crystal, space group, method, ⟨d⟩ from the I site to its 4 NNs [Å]
K₄P₃I₃, "Cm, No. 8", DFT (PBE), 3.493